Computed values

* Cu3Ge2Nb2O12 (P1, triclinic), (01-1) facet: r2SCAN+U (remark: may be polar) surface formation energy 1.0 J/m^2
* BAs (R3m, rhombohedral): HSE06+D3 heat of formation -0.1 eV per atom
* KCdP (P63/mmc, hexagonal), (11-24) facet: DFT (r2SCAN) surface formation energy 0.5 J/m^2
* TlBi2Te4 (R-3m): rev-vdW-DF2 magnetic moment 0.0 μB/atom
* Li5AlTe4 (Pmmn): optB86b-vdW density ρ 3.56 g cm⁻³, decomposition energy (negative if stable) 27 meV/atom
* CaCoSi2 (Pbcm, orthorhombic), (010) facet: DFT (r2SCAN) adsorption energy of intact NH3 (r²SCAN) -0.76 eV
* LiSbO3 (Pnna), (012) surface: DFT (r2SCAN) surface formation energy 1.3 J/m^2
* SrAgAlGe2 (I-4m2, tetragonal): DFT (r2SCAN) heat of formation -0.4 eV per atom
* Nd2Se2S (Pnma, orthorhombic): r2SCAN+rVV10 bulk modulus B 74 GPa
* PdAlO2 (R-3m): DFT (r2SCAN) bulk modulus B 207 GPa
* BaRe2P2 (I4/mmm): DFT (r2SCAN) magnetic moment 0.0 μB/atom
* Mn5Rh4Au4Sn (Cmmm, orthorhombic): DFT (r2SCAN) maximum atomic magnetic moment μ_max 4.07 μ_B, J_s 0.00 T, magnitude of the spin polarisation P at the Fermi energy 0.00 %, energy advantage of parallel spin alignment over the best alternative arrangement -5 meV per magnetic atom